{"compound": "(101)-oriented alpha-cristobalite SiO2 with 4.9 Q3 Si-OH surface sites per nm²", "system": "band of the antisymmetric C-H stretch of CH3 bonded to Si (6 modes per cell) at the reacting site before the step O-SiMe3* + MoO2Cl2 → O-MoO2Cl* + SiMe3Cl (earlier: SiMe3(NMe2) binds at O-H and loses NMe2 as HNMe2), in-plane cell area of 1.6 nm²", "method": "r²SCAN+rVV10", "remark": "such values missed their lab check in r2SCAN+rVV10", "harmonic vibrational frequency (intensity-weighted average) [cm⁻¹]": 3094, "anharmonicity-corrected wavenumber (Morse model) [cm⁻¹]": 2968, "harmonic frequency with H replaced by D [cm⁻¹]": 2288}
{"compound": "bare Mo(110)", "system": "band of the B-Cl stretch of Cl bonded to B and two Mo (mixed with the Mo-B stretch of B bonded to two Cl and three Mo; B-Cl stretch of Cl bonded to B and Mo; one mode per cell) at the reacting site after the step BCl3 → BCl2* + Cl*, 1.1 nm² cell", "method": "rev-vdW-DF2", "remark": "such values missed their lab check in r2SCAN+rVV10; the product may have lower forms", "band position (harmonic approximation) [cm⁻¹]": 525}
{"compound": "hydroxylated (-111) surface of monoclinic HfO2 with 2.3 terminal OH/nm² and 2.3 bridging OH/nm²", "system": "band of the O-H stretch of hydrogen-bonded OH bonded to two Hf (the lower in wavenumber of 2 such; one mode per cell) at the reacting site before the step O-H* + O-MoO2Cl* → (O)2MoO2* + HCl (earlier: MoO2Cl2 binds at O-H and loses Cl as HCl), in-plane cell area of 1.3 nm²", "method": "DFT (PBEsol)", "remark": "such values missed their lab check in r2SCAN+rVV10; other bonds also changed, which the equation doesn't show", "band position (harmonic approximation) [cm⁻¹]": 2799}
{"compound": "hydroxylated (0001) surface of α-Al2O3 at a bridging OH coverage of 15.3 nm⁻²", "system": "band of the O-H stretch of hydrogen-bonded OH bonded to two Al (the higher in wavenumber of 2 such; one mode per cell) at the reacting site before the step O-SiMe3* + AlMe3 → O-AlMe2* + SiMe4 (earlier: SiMe3(NMe2) binds at O-H and loses NMe2 as HNMe2), in-plane cell area of 1.4 nm²", "method": "DFT (PBEsol)", "remark": "such values missed their lab check in r2SCAN+rVV10", "band position (harmonic approximation) [cm⁻¹]": 3674}
{"compound": "4H-carborundum", "system": "antisite Si on the C sublattice adjacent to P incorporated on the C sublattice, 4H polytype, charge +1, Cs symmetry, local vibrational mode: the 3rd highest of 3, mainly a stretch of Si-Si, in a phonon gap", "method": "RPBE at r²SCAN's lattice", "remark": "its lab check passed, but had no case like this", "harmonic wavenumber ν̃ [cm⁻¹]": 644}
{"compound": "bare Ru(0001)", "system": "band of the antisymmetric Mo-O stretch of O bonded to Mo and Ru (one mode per cell) at the reacting site before the step MoO2Cl* → MoO2* + Cl* (earlier: MoO2Cl2 dissociates at its bond to Cl), 1.0 nm² cell", "method": "r²SCAN+rVV10", "remark": "such values missed their lab check in r2SCAN+rVV10", "band position (harmonic approximation) [cm⁻¹]": 758}
{"compound": "GaN(0001) covered by 3/4 ML OH + 1/4 ML H2O at Ga atop sites", "system": "band of the O-H stretch of weakly hydrogen-bonded OH bonded to Ga (the lower in wavenumber of 2 such; 5 modes per cell), in-plane cell area of 1.0 nm²", "method": "DFT (PBEsol)", "remark": "the slab has an unscreened polarization field; another conformer than in r2SCAN+rVV10", "harmonic vibrational frequency (intensity-weighted average) [cm⁻¹]": 3447}
{"compound": "β-Si3N4(0001) surface terminated with 6.0 NH2 and 6.0 NH per nm²", "system": "band of the Si-C stretch of CH3 bonded to Si (mixed with the skeletal bend at Si bonded to C and three N; symmetric Si-N stretch of NH bonded to two Si; the higher in wavenumber of 2 such; one mode per cell) at the reacting site after the step N-H* + SiMe2(NMe2)2 → N-SiMe(NMe2)2* + CH4, in-plane cell area of 1.5 nm²", "method": "rev-vdW-DF2", "remark": "such values missed their lab check in r2SCAN+rVV10; the product may have lower forms", "band position (harmonic approximation) [cm⁻¹]": 735}
{"compound": "bare AlN(10-10)", "system": "band of the C-H stretch of CH3 bonded to N (the 3rd highest in wavenumber of 6 such; one mode per cell) at the reacting site after the step Hf(NMe2)4 → Hf(NMe2)3* + NMe2*, 0.9 nm² cell", "method": "HSE06-D3(BJ)", "remark": "the product may have lower forms", "band position (harmonic approximation) [cm⁻¹]": 3116}
{"compound": "H/Si(110) (H-capped everywhere but the reacting site)", "system": "band of the antisymmetric Ge-H stretch of GeH3 bonded to Ge (2 modes per cell) at the reacting site after the step Ge2H6(g) → Ge2H5* + H* (at two bonded surface atoms (bare Si and bare Si)), in-plane cell area of 1.3 nm²", "method": "r²SCAN+rVV10", "remark": "the product may have lower forms", "harmonic vibrational frequency (intensity-weighted average) [cm⁻¹]": 2151, "anharmonicity-corrected wavenumber (Morse model) [cm⁻¹]": 2073, "harmonic frequency with H replaced by D [cm⁻¹]": 1533}
{"compound": "a-InGaZnO4 (6.9 OH/nm²)", "system": "band of the antisymmetric Zn-O stretch of O bonded to Al and two Zn (mixed with the skeletal bend at Al bonded to two Cl and two O; one mode per cell) at the reacting site before the step O-H* + O-AlCl2* → (O)2AlCl* + HCl (earlier: AlCl3 monomer binds at O-H and loses Cl as HCl), in-plane cell area of 1.2 nm²", "method": "DFT (PBEsol)", "remark": "such values missed their lab check in r2SCAN+rVV10; one small patch, and a learned potential made the glass; other bonds also changed, which the equation doesn't show", "band position (harmonic approximation) [cm⁻¹]": 462}
{"compound": "zinc-blende indium monophosphide", "space_group": "F-43m", "system": "antisite P on the In sublattice adjacent to Mg incorporated on the In sublattice, charge 0, C1 symmetry, local vibrational mode: the 5th highest of 12 found about its light atoms, mostly of atoms other than the defect's P and Mg, in a phonon gap", "method": "DFT (r2SCAN)", "remark": "its lab check passed, but had no case like this; further local modes may be missing", "harmonic wavenumber ν̃ [cm⁻¹]": 274, "ω_harm (²⁶Mg substituted for ²⁴Mg at the defect Mg) [cm⁻¹]": 274}
{"compound": "α-germanium", "system": "N on a lattice site adjacent to Ga on a lattice site, at the measured lattice, charge 0, C3v symmetry, local vibrational mode: the 2nd highest of 2", "method": "DFT (PBEsol)", "harmonic vibrational frequency (64-site supercell, single k-point) [cm⁻¹]": 398}
{"compound": "cubic Y2O3", "space_group": "Ia-3", "system": "Al on Y's site next to a vacancy of O, charge +1, C1 symmetry, local vibrational mode: the only one, mainly a stretch of O-Al", "method": "PBEsol at r²SCAN's lattice", "remark": "its lab check passed, but had no case like this; may lie within the host's longitudinal optical band", "harmonic wavenumber ν̃ [cm⁻¹]": 616}
{"compound": "zinc-blende gallium monoarsenide", "space_group": "F-43m", "system": "Te incorporated on the As sublattice adjacent to B incorporated on the Ga sublattice, charge +1, C3v symmetry, local vibrational mode: the highest of 2, 2-fold degenerate", "method": "PBEsol at r²SCAN's lattice", "harmonic vibrational frequency (64-site supercell, single k-point) [cm⁻¹]": 530}
{"compound": "alpha-tin(II) oxide", "system": "N incorporated on the O sublattice adjacent to In incorporated on the Sn sublattice, charge -1, Cs symmetry, local vibrational mode: the 2nd highest of 2, mainly a stretch of Sn-N", "method": "HSE06 at r²SCAN's lattice", "remark": "its lab check passed, but had no case like this; may lie within the host's longitudinal optical band", "harmonic wavenumber ν̃ [cm⁻¹]": 573}
{"compound": "zinc-blende Si0.5Ge0.5", "system": "F interstitial adjacent to Sb incorporated on the Si sublattice, an ordered alloy, charge 0, Cs symmetry, local vibrational mode: the highest of 5 found about its light atoms, mostly of atoms other than the defect's F", "method": "HSE06 at r²SCAN's lattice", "remark": "the defect has a further local mode, which wasn't calculated", "harmonic vibrational frequency (64-site supercell, single k-point) [cm⁻¹]": 437}
{"compound": "ordered Hf0.5Zr0.5O2", "space_group": "Pc", "system": "H interstitial adjacent to W incorporated on the Hf sublattice, polar orthorhombic phase, Hf and Zr in alternate (001) planes, charge -2, C1 symmetry, local vibrational mode: the 2nd highest of 3", "method": "RPBE at r²SCAN's lattice", "harmonic wavenumber ν̃ [cm⁻¹]": 1295}